{"compound": "tetragonal V2FeCo intermetallic", "space_group": "#123", "method": "r²SCAN", "density of states at the Fermi level [per eV per atom]": 0.85}
{"compound": "ScIrGa", "space_group": "Pnma", "method": "r²SCAN", "density of states at the Fermi level [per eV per atom]": 0.50}
{"compound": "CaCo2Ga", "space_group": "R-3m", "method": "r²SCAN", "density of states at the Fermi level [per eV per atom]": 0.37}
{"compound": "orthorhombic yttrium rhodium boride (YRh2B)", "space_group": "#63", "method": "r²SCAN", "density of states at the Fermi level [per eV per atom]": 0.28}
{"compound": "tetragonal MgFeRh2 intermetallic", "space_group": "#123", "method": "r²SCAN", "density of states at the Fermi level [per eV per atom]": 0.29}
{"compound": "tetragonal HfZrBi intermetallic", "space_group": "#129", "method": "r²SCAN", "density of states at the Fermi level [per eV per atom]": 0.70}
{"compound": "quadruple perovskite CeCu3Mn4O12", "method": "r2SCAN+U", "density of states at the Fermi level [per eV per atom]": 0.21}
{"compound": "monoclinic platinum zinc silicide (Pt8Zn2Si)", "space_group": "#12", "method": "r²SCAN", "density of states at the Fermi level [per eV per atom]": 0.53}
{"compound": "orthorhombic ordered CuTe0.25S0.75", "space_group": "#31", "method": "r²SCAN", "density of states at the Fermi level [per eV per atom]": 0.69}
{"compound": "orthorhombic Mg8Zn2Al intermetallic", "space_group": "#71", "method": "r²SCAN", "density of states at the Fermi level [per eV per atom]": 0.31}
{"compound": "orthorhombic Sc2Pt3Cu3 intermetallic", "space_group": "#47", "method": "r²SCAN", "density of states at the Fermi level [per eV per atom]": 0.46}
{"compound": "Nb2SiC", "space_group": "P63/mmc", "method": "r²SCAN", "density of states at the Fermi level [per eV per atom]": 0.30}